Formula, Space group, System, observed, Functional, Result
rutile ZnF2, -, +1.6% axial strain along [100] at fixed cross-section, "unstrained ZnF2 (rutile, P42/mnm): refractive index 1.497 (single crystal)", PBEsol, "lowest zone-center optical phonon frequency (negative if imaginary) 69.08 1/cm; average ε∞ 2.571; n_avg (long-wavelength limit, mean over directions) 1.603"
tetragonal Sr2ScNbO6, No. 123, -, -, MACE-MPA-0 (machine-learned potential), lowest zone-center optical phonon frequency (negative if imaginary) -168.3 1/cm
orthorhombic TiW, No. 65, -3% biaxial (001) strain at constant perpendicular cell length, -, PBE, lowest zone-center optical phonon frequency (negative if imaginary) 157.5 1/cm
rhombohedral Sb2Se2Te, No. 166, -, -, PBE+D3, lowest zone-center optical phonon frequency (negative if imaginary) 56.05 1/cm
cubic perovskite YAlO3, Pm-3m, -, -, PBEsol, lowest zone-center optical phonon frequency (negative if imaginary) -86.11 1/cm
CuAu-ordered AlGaN2, P-4m2, -1% biaxial strain in the (001) plane, -, r²SCAN+D3(BJ), lowest zone-center optical phonon frequency (negative if imaginary) 261.3 1/cm
orthorhombic SrCa2Pd3O6, No. 65, -, -, MACE-MPA-0 (machine-learned potential), lowest zone-center optical phonon frequency (negative if imaginary) -142.0 1/cm
tetragonal Hg2SeTe, No. 115, "[110], [001] shear strain component = +5.4%", -, Stillinger-Weber (force field), lowest zone-center optical phonon frequency (negative if imaginary) 57.96 1/cm